Computed values

r²SCAN predicts that the bound P–vacancy pair, with the vacancy on the Ta site, in N1 Ta2 (space group P-31m) (P environment: 5 Ta + 1 N, off-lattice host N) has a d_min(P-Ta) of 2.35 Å, a d_min(P-N) of 2.85 Å, a P–vacancy distance (vacancy on the nearest ideal N site) of 0.60 Å and a separation between the phosphorus atom and the closest vacant tantalum lattice site of 1.6 Å.